Computed values

| Crystal | System | Method | Remark | Result |
|---|---|---|---|---|
| initially bare CoSi2(111), ending in a Si-Co-Si trilayer, after adsorbing 24.6 F per nm² | reaction HF(g) → F(surface) + 1/2 H2(g), 1.10 nm² cell | r2SCAN+rVV10 | not checked against measurements; a rebuilt layer, which a real surface needn't reach | average reaction energy from zero to this coverage -1.27 eV |
| Si(111)-H surface with 1.7 nm⁻² of additional adsorbed H on top of one H per top Si atom | reaction 1/2 H2(g) → H(surface), lateral cell area of 1.15 nm² | RPBE//r2SCAN+rVV10 | r2SCAN+rVV10 missed its lab check on metals; a rebuilt layer, which a real surface needn't reach | average reaction energy from zero to this coverage 0.34 eV |
| initially bare bixbyite In2O3(111), after replacing 10.1 O per nm² by S | reaction O(surface) + H2S(g) → S(surface) + H2O(g), lateral cell area of 1.78 nm² | RPBE//r2SCAN+rVV10 | not checked against measurements; a rebuilt layer, which a real surface needn't reach | average reaction energy from zero to this coverage -0.55 eV; average reaction energy from 6.8 per nm² to this coverage -0.26 eV |
| NiSi(010) (Pnma, b < a and b < c) with 7.1 Cl atoms per nm² adsorbed on the clean surface | reaction Cl(g) → Cl(surface), lateral cell area of 1.13 nm² | rev-vdW-DF2//r2SCAN+rVV10 | not checked against measurements; a rebuilt layer, which a real surface needn't reach; the starting surface has a lower form | average reaction energy from zero to this coverage -3.42 eV |
| clean Cu(111) surface after uptake of 9.1 S atoms/nm² | reaction 1/2 S2(g) → S(surface), lateral cell area of 0.66 nm² | RPBE//r2SCAN+rVV10 | r2SCAN+rVV10 missed its lab check; a rebuilt layer, which a real surface needn't reach | average reaction energy from zero to this coverage -1.18 eV; average reaction energy from 6.1 per nm² to this coverage -0.79 eV |
| rearranged form of amorphous HfO2 with F, after adsorbing 5.0 HF per nm² | reaction HF(g) → HF(surface, split or whole), 1.20 nm² cell | HSE06//r2SCAN+rVV10 | not checked against measurements; a rebuilt layer, which a real surface needn't reach; one patch of a glass that a learned potential made | average reaction energy from zero to this coverage -1.04 eV; average reaction energy from 3.3 per nm² to this coverage -0.82 eV |
| initially unpassivated AlN(101̄0) with fluorine adsorbed to an areal density of 13.0 atoms/nm² | reaction HF(g) → F(surface) + 1/2 H2(g), lateral cell area of 0.93 nm² | RPBE//r2SCAN+rVV10 | not checked against measurements; a rebuilt layer, which a real surface needn't reach; not fully relaxed | average reaction energy from zero to this coverage -0.97 eV |
| clean Ru(0001) surface after uptake of 5.3 O atoms/nm² | reaction O(g) → O(surface), lateral cell area of 0.76 nm² | RPBE//r2SCAN+rVV10 | r2SCAN+rVV10 missed its lab check | average reaction energy from zero to this coverage -5.34 eV |
| rearranged F-containing amorphous SiO₂ after replacement of 2.1 O/nm² with 2 F each | reaction O(surface) + 2 HF(g) → 2 F(surface) + H2O(g), lateral cell area of 1.45 nm² | r2SCAN+rVV10 | not checked against measurements; one patch of a glass that a learned potential made | average reaction energy from zero to this coverage -1.14 eV; average reaction energy from 1.4 per nm² to this coverage -0.93 eV |
| clean Al(111) surface after uptake of 4.8 N atoms/nm² | reaction NH3(g) → N(surface) + 3/2 H2(g), lateral cell area of 0.83 nm² | r2SCAN+rVV10 | this method missed its lab check; a rebuilt layer, which a real surface needn't reach | average reaction energy from zero to this coverage -0.74 eV |
| initially bare rutile TiO2(110), after adsorbing 0.9 HF per nm² | reaction HF(g) → HF(surface, split or whole), 1.15 nm² cell | RPBE//r2SCAN+rVV10 | not checked against measurements; sensitive to the slab's thickness | average reaction energy from zero to this coverage -1.02 eV |
| initially clean w-ZnO(101̄0) after exchanging 0.7 O per nm² for 2 Br each | reaction O(surface) + Br2(g) → 2 Br(surface) + 1/2 O2(g), lateral cell area of 1.34 nm² | rev-vdW-DF2//r2SCAN+rVV10 | not checked against measurements | average reaction energy from zero to this coverage -0.96 eV |
| initially bare rutile SnO2(110), after replacing 1.6 O per nm² by 2 Cl each | reaction O(surface) + 2 HCl(g) → 2 Cl(surface) + H2O(g), 1.29 nm² cell | r2SCAN+rVV10 | not checked against measurements; sensitive to the slab's thickness | average reaction energy from zero to this coverage -2.36 eV; average reaction energy from 0.8 per nm² to this coverage -2.38 eV |
| initially bare Si0.5Ge0.5(100), with buckled dimers (p(2×2)), after adsorbing 8.2 Br per nm² | reaction 1/2 Br2(g) → Br(surface), lateral cell area of 1.23 nm² | r2SCAN+rVV10 | this method missed its lab check on metals; a rebuilt layer, which a real surface needn't reach; one random arrangement of the alloy | average reaction energy from zero to this coverage -1.90 eV; average reaction energy from 6.5 per nm² to this coverage -0.69 eV |
| reconstructed bare β-Ga₂O₃(010) after substitution of Br for O (5.1 O sites per nm², 2 Br per site) | reaction O(surface) + Br2(g) → 2 Br(surface) + 1/2 O2(g), lateral cell area of 1.37 nm² | r2SCAN+rVV10 | not checked against measurements; a rebuilt layer, which a real surface needn't reach | average reaction energy from zero to this coverage -0.60 eV |
| clean Pt(111) surface after uptake of 1.2 Cl atoms/nm² | reaction 1/2 Cl2(g) → Cl(surface), lateral cell area of 0.80 nm² | rev-vdW-DF2//r2SCAN+rVV10 | r2SCAN+rVV10 missed its lab check; r2SCAN+rVV10's magnetism here may be an artefact | average reaction energy from zero to this coverage -1.45 eV |